DFT results

Calculations on CoMo (P4/mmm) with r2SCAN meta-GGA yield a K_0 of 223 GPa.

Experimentally, SnS2 (P-3m1) has a bulk modulus of 29 GPa (berndtite, single crystal, isothermal, linear P-V fit to 5 GPa, static compression). With r²SCAN+rVV10, we obtain for 2H-SnS2 a K_0 of 36 GPa.

With r²SCAN+U, we obtain for In8Fe3MnCu4O20 (Pmm2) a K_0 of 165 GPa.

Calculations on Cu3B7O13 (F-43c) with r²SCAN+U yield a K_0 of 160 GPa.